Calculated properties

r2SCAN run on amorphous mixed oxide of indium, gallium and zinc in the atomic proportions 4:2:3, O atom (bonded to 2 In and 2 Zn; 3.19 Å from the defect) at an O vacancy (charge 0; the missing O was bonded to 1 In, 1 Ga and 1 Zn; nearest metals Ga at 1.7 Å, Zn at 1.9 Å, In at 2.4 Å, Zn at 3.0 Å and Zn at 3.5 Å) (remark: not checked against measurements; a learned potential made the glass; with the core hole its sign may differ) finished: initial-state O 1s binding-energy shift (relative to its element's mean in the defect-free film) = 0.42 eV, initial-state O 1s binding-energy shift (relative to the same atom without the defect) = 0.09 eV
r2SCAN run on amorphous mixed oxide of indium, gallium and zinc in the atomic proportions 2:1:3, O atom (of a hydroxyl; neighbours Zn at 2.01 Å (which has 4 O), Zn at 2.05 Å (4 O), In at 2.42 Å (5 O); H at 0.997 Å; 1.0 Å from the defect) at an O vacancy holding two H (charge +2; as one H on metal and a hydroxyl; the missing O was bonded to 2 In and 2 Zn; nearest metals In at 2.1 Å, In at 2.2 Å, Zn at 2.6 Å, Zn at 3.1 Å and Zn at 3.2 Å) (remark: not checked against measurements; a learned potential made the glass; without the cell's charged background, about 0.2 eV higher per unit of positive charge; with the core hole its sign may differ) finished: initial-state O 1s binding-energy shift (relative to its element's mean in the defect-free film) = 1.18 eV, initial-state O 1s binding-energy shift (relative to the same atom without the defect) = 1.33 eV
r2SCAN run on amorphous In-Ga oxide (In:Ga = 3:1), O atom (bonded to 2 In and 1 Ga; to 3 In and 1 Ga without the defect; 3.71 Å from the defect) at an O vacancy with one H 3.2 Å away (charge -1; as H on metal; the missing O was bonded to 4 In; the metals nearest to the vacant site are In at 1.8 Å, In at 1.8 Å, In at 2.4 Å, In at 3.8 Å and In at 3.8 Å) (remark: not checked against measurements; a learned potential made the glass; metals trap two of the electrons, and in HSE06 such forms are almost never as stable as charge +1; without the cell's charged background, about 0.2 eV higher per unit of positive charge; with the core hole its sign may differ) finished: initial-state O 1s binding-energy shift (relative to its element's mean in the defect-free film) = -0.16 eV, initial-state O 1s binding-energy shift (relative to the same atom without the defect) = -0.12 eV
r2SCAN run on amorphous mixed oxide of indium, gallium and zinc in the atomic proportions 1:3:6, O atom (bonded to 4 Zn; 3.81 Å from the defect) at an O vacancy (charge 0; the missing O was bonded to 1 Ga and 3 Zn; nearest metals Zn at 1.5 Å, Ga at 2.2 Å, Zn at 2.4 Å, Zn at 2.6 Å and Ga at 3.1 Å) (remark: not checked against measurements; a learned potential made the glass; it may ionize in a larger cell; with the core hole its sign may differ) finished: initial-state O 1s binding-energy shift (relative to its element's mean in the defect-free film) = 0.17 eV, initial-state O 1s binding-energy shift (relative to the same atom without the defect) = -0.09 eV
r2SCAN run on amorphous GaZnO_x (Ga/Zn = 1/2), O atom (bonded to 4 Zn; 3.39 Å from the defect) at an O vacancy holding one H (charge -1; as H on metal; the missing O was bonded to 4 Zn; nearest metals Zn at 1.7 Å, Zn at 2.0 Å, Zn at 2.3 Å, Zn at 2.7 Å and Zn at 3.3 Å) (remark: not checked against measurements; a learned potential made the glass; it may ionize in a larger cell; metals trap two of the electrons, and in HSE06 such forms are almost never as stable as charge +1; includes a lasting rearrangement of the glass; without the cell's charged background, about 0.2 eV higher per unit of positive charge; with the core hole its sign may differ) finished: initial-state O 1s binding-energy shift (relative to its element's mean in the defect-free film) = -0.46 eV, initial-state O 1s binding-energy shift (relative to the same atom without the defect) = -0.35 eV
r2SCAN run on amorphous mixed oxide of indium, gallium and zinc in the atomic proportions 1:4:1, O atom (bonded to 1 In and 3 Ga; 2.81 Å from the defect) at interstitial H (charge -1; as H on metal; nearest metals Ga at 1.6 Å, Ga at 2.1 Å, In at 3.1 Å, Ga at 3.3 Å and Ga at 3.4 Å) (remark: not checked against measurements; a learned potential made the glass; usually not the lowest form at this charge; includes a lasting rearrangement of the glass; without the cell's charged background, about 0.2 eV higher per unit of positive charge; with the core hole its sign may differ) finished: initial-state O 1s binding-energy shift (relative to its element's mean in the defect-free film) = 0.11 eV, initial-state O 1s binding-energy shift (relative to the same atom without the defect) = -0.12 eV
r2SCAN run on amorphous mixed oxide of indium, gallium and zinc in the atomic proportions 3:2:1, O atom (bonded to 2 In and 1 Ga; 2.77 Å from the defect) at interstitial H (charge -1; as a hydroxyl; nearest metals Ga at 2.4 Å, In at 2.8 Å, In at 3.0 Å, In at 3.2 Å and Ga at 3.2 Å) (remark: not checked against measurements; a learned potential made the glass; it may ionize in a larger cell; metals trap two of the electrons, and in HSE06 such forms are almost never as stable as charge +1; includes a lasting rearrangement of the glass; without the cell's charged background, about 0.2 eV higher per unit of positive charge; with the core hole its sign may differ) finished: initial-state O 1s binding-energy shift (relative to its element's mean in the defect-free film) = -0.41 eV, initial-state O 1s binding-energy shift (relative to the same atom without the defect) = -0.20 eV
r2SCAN run on amorphous InGaO_x (In/Ga = 1/5), O atom (bonded to 3 Ga; 3.72 Å from the defect) at interstitial H (charge -1; as H on metal; nearest metals Ga at 1.6 Å, Ga at 1.7 Å, Ga at 2.7 Å, Ga at 3.1 Å and Ga at 3.1 Å) (remark: not checked against measurements; a learned potential made the glass; usually not the lowest form at this charge; without the cell's charged background, about 0.2 eV higher per unit of positive charge; with the core hole its sign may differ) finished: initial-state O 1s binding-energy shift (relative to its element's mean in the defect-free film) = 0.00 eV, initial-state O 1s binding-energy shift (relative to the same atom without the defect) = -0.05 eV
r2SCAN run on amorphous GaZnO_x (Ga/Zn = 1/5), O atom (bonded to 4 Zn; 2.55 Å from the defect) at an O vacancy with one H 2.6 Å away (charge -1; as H on metal; the missing O was bonded to 1 Ga and 2 Zn; the metals nearest to the vacant site are Zn at 1.4 Å, Zn at 1.5 Å, Zn at 1.8 Å, Ga at 2.5 Å and Zn at 2.9 Å) (remark: not checked against measurements; a learned potential made the glass; it may ionize in a larger cell; metals trap two of the electrons, and in HSE06 such forms are almost never as stable as charge +1; without the cell's charged background, about 0.2 eV higher per unit of positive charge; with the core hole its sign may differ) finished: initial-state O 1s binding-energy shift (relative to its element's mean in the defect-free film) = -0.37 eV, initial-state O 1s binding-energy shift (relative to the same atom without the defect) = -0.35 eV
r2SCAN run on InGaZnO4 with an amorphous structure, O atom (bonded to 2 In and 1 Ga; 2.90 Å from the defect) at an O vacancy (charge +2; the missing O was bonded to 1 In, 1 Ga and 2 Zn; nearest metals Zn at 1.9 Å, Ga at 2.0 Å, Zn at 2.4 Å, In at 2.5 Å and Ga at 3.2 Å) (remark: not checked against measurements; a learned potential made the glass; without the cell's charged background, about 0.2 eV higher per unit of positive charge; with the core hole its sign may differ) finished: initial-state O 1s binding-energy shift (relative to its element's mean in the defect-free film) = 0.04 eV, initial-state O 1s binding-energy shift (relative to the same atom without the defect) = 0.14 eV
r2SCAN run on amorphous InGaO_x (In/Ga = 2/1), O atom (neighbours Ga at 1.81 Å (which has 4 O), Ga at 1.91 Å (5 O), In at 2.18 Å (7 O); 3.74 Å from the defect) at an O vacancy holding one H (charge -1; as H on metal; the missing O was bonded to 1 In and 2 Ga; nearest metals In at 1.7 Å, Ga at 1.9 Å, Ga at 2.4 Å, In at 3.2 Å and Ga at 3.4 Å) (remark: not checked against measurements; a learned potential made the glass; it may ionize in a larger cell; metals trap two of the electrons, and in HSE06 such forms are almost never as stable as charge +1; without the cell's charged background, about 0.2 eV higher per unit of positive charge; with the core hole its sign may differ) finished: initial-state O 1s binding-energy shift (relative to its element's mean in the defect-free film) = -0.14 eV, initial-state O 1s binding-energy shift (relative to the same atom without the defect) = -0.40 eV
r2SCAN run on amorphous InGaO_x (In/Ga = 1/2), O atom (of a hydroxyl; neighbours Ga at 1.86 Å (which has 4 O), Ga at 1.88 Å (5 O); H at 0.994 Å; 0.99 Å from the defect) at interstitial H (charge +1; as a hydroxyl; nearest metals Ga at 2.5 Å, Ga at 2.6 Å, Ga at 2.8 Å, Ga at 2.9 Å and In at 3.1 Å) (remark: not checked against measurements; a learned potential made the glass; includes a lasting rearrangement of the glass; without the cell's charged background, about 0.2 eV higher per unit of positive charge; with the core hole its sign may differ) finished: initial-state O 1s binding-energy shift (relative to its element's mean in the defect-free film) = 0.82 eV, initial-state O 1s binding-energy shift (relative to the same atom without the defect) = 0.78 eV
r2SCAN run on amorphous InZnO_x (In/Zn = 1/3), O atom (bonded to 1 In and 4 Zn; 3.35 Å from the defect) at two interstitial H from a split H2 (charge 0; as one H on metal and a hydroxyl; the metals nearest to either H are Zn at 1.6 Å, Zn at 2.3 Å, Zn at 2.4 Å, Zn at 2.4 Å and Zn at 2.6 Å) (remark: not checked against measurements; a learned potential made the glass; with the core hole its sign may differ) finished: initial-state O 1s binding-energy shift (relative to its element's mean in the defect-free film) = 0.25 eV, initial-state O 1s binding-energy shift (relative to the same atom without the defect) = 0.08 eV
r2SCAN run on amorphous GaZnO_x (Ga/Zn = 5/1), O atom (bonded to 3 Ga; 2.55 Å from the defect) at an O vacancy holding one H (charge -1; as H on metal; the missing O was bonded to 3 Ga; nearest metals Ga at 1.8 Å, Ga at 1.8 Å, Ga at 2.5 Å, Ga at 3.4 Å and Ga at 3.7 Å) (remark: not checked against measurements; a learned potential made the glass; metals trap two of the electrons; without the cell's charged background, about 0.2 eV higher per unit of positive charge; with the core hole its sign may differ) finished: initial-state O 1s binding-energy shift (relative to its element's mean in the defect-free film) = -0.22 eV, initial-state O 1s binding-energy shift (relative to the same atom without the defect) = 0.01 eV
r2SCAN run on amorphous In-Zn oxide (In:Zn = 1:2), O atom (bonded to 3 In and 1 Zn; to 3 In and 2 Zn without the defect; 3.27 Å from the defect) at interstitial H (charge -1; as H on metal; nearest metals Zn at 1.7 Å, In at 2.0 Å, Zn at 2.7 Å, In at 2.8 Å and Zn at 2.9 Å) (remark: not checked against measurements; a learned potential made the glass; usually not the lowest form at this charge; includes a lasting rearrangement of the glass; without the cell's charged background, about 0.2 eV higher per unit of positive charge; with the core hole its sign may differ) finished: initial-state O 1s binding-energy shift (relative to its element's mean in the defect-free film) = 0.42 eV, initial-state O 1s binding-energy shift (relative to the same atom without the defect) = 0.47 eV
r2SCAN run on amorphous mixed oxide of indium, gallium and zinc in the atomic proportions 1:1:2, O atom (bonded to 1 In and 3 Zn; 2.78 Å from the defect) at an O vacancy (charge 0; the missing O was bonded to 1 Ga and 2 Zn; nearest metals Zn at 1.6 Å, Ga at 1.6 Å, Zn at 2.1 Å, Zn at 3.3 Å and Ga at 3.3 Å) (remark: not checked against measurements; a learned potential made the glass; includes a lasting rearrangement of the glass; with the core hole its sign may differ) finished: initial-state O 1s binding-energy shift (relative to its element's mean in the defect-free film) = 0.12 eV, initial-state O 1s binding-energy shift (relative to the same atom without the defect) = 0.19 eV
PBEsol on HSE06 geometries run on amorphous HfO2 on an amorphous In3GaZn2O8 substrate, model's only O atom bonded to two Hf, one In and one Zn in the amorphous HfO2 in a stack (remark: atoms' shifts narrowly missed their lab check; one small model of the interface) finished: initial-state O 1s binding-energy shift (relative to the mean line inside the amorphous HfO2) = 0.57 eV
r2SCAN run on amorphous In-Ga-Zn oxide (In:Ga:Zn = 2:3:1), O atom (bonded to 1 In and 2 Ga; 2.21 Å from the defect) at an O vacancy (charge +2; the missing O was bonded to 1 In and 2 Ga; nearest metals Ga at 1.9 Å, Ga at 2.3 Å, In at 2.5 Å, In at 3.0 Å and Ga at 3.2 Å) (remark: not checked against measurements; a learned potential made the glass; without the cell's charged background, about 0.2 eV higher per unit of positive charge; with the core hole its sign may differ) finished: initial-state O 1s binding-energy shift (relative to its element's mean in the defect-free film) = 0.21 eV, initial-state O 1s binding-energy shift (relative to the same atom without the defect) = 0.79 eV
r2SCAN run on amorphous In-Ga-Zn oxide (In:Ga:Zn = 2:1:2), O atom (bonded to 2 In and 2 Zn; 2.62 Å from the defect) at an O vacancy with one H 2.2 Å away (charge -1; as H on metal; the missing O was bonded to 3 In and 1 Ga; the metals nearest to the vacant site are Ga at 1.6 Å, In at 2.2 Å, In at 2.5 Å, In at 2.5 Å and Ga at 3.4 Å) (remark: not checked against measurements; a learned potential made the glass; it may ionize in a larger cell; metals trap two of the electrons, and in HSE06 such forms are almost never as stable as charge +1; without the cell's charged background, about 0.2 eV higher per unit of positive charge; with the core hole its sign may differ) finished: initial-state O 1s binding-energy shift (relative to its element's mean in the defect-free film) = -0.49 eV, initial-state O 1s binding-energy shift (relative to the same atom without the defect) = -0.29 eV
r2SCAN run on amorphous In-Zn oxide (In:Zn = 2:1), O atom (bonded to 3 In and 1 Zn; 2.87 Å from the defect) at an O vacancy (charge +2; the missing O was bonded to 4 In; nearest metals In at 2.3 Å, In at 2.4 Å, In at 2.5 Å, In at 2.8 Å and Zn at 3.4 Å) (remark: not checked against measurements; a learned potential made the glass; without the cell's charged background, about 0.2 eV higher per unit of positive charge; with the core hole its sign may differ) finished: initial-state O 1s binding-energy shift (relative to its element's mean in the defect-free film) = 0.18 eV, initial-state O 1s binding-energy shift (relative to the same atom without the defect) = 0.28 eV
r2SCAN run on amorphous mixed oxide of indium, gallium and zinc in the atomic proportions 5:1:6, O atom (bonded to 1 In, 1 Ga and 2 Zn; 2.59 Å from the defect) at an O vacancy with one H 3.2 Å away (charge -1; as H on metal; the missing O was bonded to 1 In, 1 Ga and 1 Zn; the metals nearest to the vacant site are In at 1.7 Å, In at 2.0 Å, In at 2.3 Å, Zn at 2.3 Å and Zn at 3.7 Å) (remark: not checked against measurements; a learned potential made the glass; the structure isn't a minimum in HSE06; metals trap two of the electrons, and in HSE06 such forms are almost never as stable as charge +1; without the cell's charged background, about 0.2 eV higher per unit of positive charge; with the core hole its sign may differ) finished: initial-state O 1s binding-energy shift (relative to its element's mean in the defect-free film) = 0.32 eV, initial-state O 1s binding-energy shift (relative to the same atom without the defect) = 0.08 eV
r2SCAN run on amorphous Ga-Zn oxide (Ga:Zn = 1:1), O atom (bonded to 1 Ga and 3 Zn; 3.98 Å from the defect) at interstitial H (charge -1; as a hydroxyl; nearest metals Zn at 2.5 Å, Zn at 2.6 Å, Zn at 3.0 Å, Ga at 3.0 Å and Zn at 3.2 Å) (remark: not checked against measurements; a learned potential made the glass; metals trap two of the electrons; without the cell's charged background, about 0.2 eV higher per unit of positive charge; with the core hole its sign may differ) finished: initial-state O 1s binding-energy shift (relative to its element's mean in the defect-free film) = 0.22 eV, initial-state O 1s binding-energy shift (relative to the same atom without the defect) = -0.01 eV
r2SCAN run on amorphous Ga-Zn oxide (Ga:Zn = 2:1), O atom (bonded to 2 Ga and 2 Zn; 2.67 Å from the defect) at interstitial H (charge -1; as H on metal; nearest metals Ga at 1.6 Å, Zn at 1.9 Å, Ga at 3.0 Å, Ga at 3.3 Å and Ga at 3.6 Å) (remark: not checked against measurements; a learned potential made the glass; usually not the lowest form at this charge; includes a lasting rearrangement of the glass; without the cell's charged background, about 0.2 eV higher per unit of positive charge; with the core hole its sign may differ) finished: initial-state O 1s binding-energy shift (relative to its element's mean in the defect-free film) = -0.57 eV, initial-state O 1s binding-energy shift (relative to the same atom without the defect) = -0.14 eV
r2SCAN run on amorphous mixed oxide of indium, gallium and zinc in the atomic proportions 1:2:1, O atom (bonded to 2 Ga and 1 Zn; 3.68 Å from the defect) at an O vacancy holding two H (charge +2; as one H on metal and a hydroxyl; the missing O was bonded to 2 Ga and 1 Zn; nearest metals Ga at 1.6 Å, Zn at 2.7 Å, Ga at 2.8 Å, Ga at 2.8 Å and Ga at 3.1 Å) (remark: not checked against measurements; a learned potential made the glass; without the cell's charged background, about 0.2 eV higher per unit of positive charge; with the core hole its sign may differ) finished: initial-state O 1s binding-energy shift (relative to its element's mean in the defect-free film) = 0.00 eV, initial-state O 1s binding-energy shift (relative to the same atom without the defect) = 0.43 eV